Calculated properties

Q: What does DFT (r2SCAN) give for the V_Ti^{×} defect in tetragonal Ti4MoIr3 (space group I4/mmm, #139) (32-atom supercell, referenced to the pure elements)?
A: The defect formation enthalpy ΔH_f is 3.1 eV.

Q: What does PET-OMat-S (machine-learned potential) give for the B_C defect in tetragonal HfZrCN (space group I-4m2, #119) (1 out of 8)?
A: The substitutional energy is 0.8 eV.

Task: estimate the DFT (LDA) result for Y4BS3 (space group Cmmm).
Answer: DOS near E_F (about ±0.4 eV) 0.306 states/eV per atom

Task: estimate the DFT (r2SCAN) result for monoclinic Zr2TiRuN4 (space group P21/m, #11).
Answer: formation energy from the elements -1.4 eV per atom

Task: estimate the DFT (r2SCAN) result for monoclinic K2PbSn2Se4 (space group C2/m, #12) (remark: doubtful).
Answer: direction-averaged hole mass m_h (harmonic mean) 0.316 m_0

Task: estimate the hybrid DFT (HSE06) result for Sc substituting for Ga in D019 Fe3Ga (space group P63/mmc) (1 in 6).
Answer: DOS near E_F (about ±0.4 eV) 0.360 states/eV per atom, spin polarisation in the vicinity of the Fermi level -30.75 %, net spin magnetization integrated over the cell 51.42 μB and largest local spin magnetic moment μ_spin 3.096 μB

Q: What does DFT (r2SCAN) give for the Fe_Sn defect in NiAs-type SnCu (space group P63/mmc, #194) (1 out of 16)?
A: The DOS near E_F (about ±0.4 eV) is 0.352 states/eV per atom, the spin polarisation in the vicinity of the Fermi level is -16.09 %, the net spin magnetization integrated over the cell is 3.321 μB and the largest local spin magnetic moment μ_spin is 3.377 μB.

Task: estimate the mBEEF result for tetragonal Mg4CuZn(100) surface (space group I422, #97) (9.8 Å slab).
Answer: work function 3.7 eV

Q: What does r2SCAN+D3(BJ)+SOC give for a sheet of HfZrSnS6 (space group R3) (3 layers)?
A: The ionisation energy is 6.9 eV.

Task: estimate the hybrid DFT (HSE06) result for tetragonal MnFe2F8 (space group I-42m, #121) (remark: not the ground state).
Answer: average volume per atom 12 Å³/atom

Task: estimate the DFT (r2SCAN) result for monoclinic La4GeSb(001) surface (space group P21/m, #11) (8.6 Å slab).
Answer: DOS near E_F (about ±0.2 eV) 1.391 states/eV per atom

Q: What does DFT (LDA) give for tetragonal GaAlSb2(110) surface (space group I-42d, #122) (8.7 Å slab) (remark: doubtful: it includes the strain energy of another functional's geometry)?
A: The E_surf is 0.7 J/m².

Task: estimate the DFT-PBEsol result for monoclinic RbHgBr3 (space group C2/m, #12).
Answer: calculated E_g^dir 2.167 eV

Q: What does DFT-PBEsol give for monoclinic CuCdGaS3 (space group Cm, #8)?
A: The calculated largest E_g near the Fermi energy is 0.234 eV and the calculated gap between the highest occupied and lowest unoccupied levels is 0.234 eV.

Task: estimate the PET-OMat-S (machine-learned potential) result for a neutral W vacancy (site 1 of 2) in TiTa3W2N6 (space group P3m1) (48-atom cell, from the pure elements).
Answer: defect formation enthalpy ΔH_f -1.2 eV

Task: estimate the vdW-DF3-opt2 result for the Sc_La defect (7-fold site) in trigonal La5YO9 (space group P31m, #157) (1 out of 10).
Answer: calculated largest E_g near the Fermi energy 3.713 eV and calculated gap between the highest occupied and lowest unoccupied levels 3.713 eV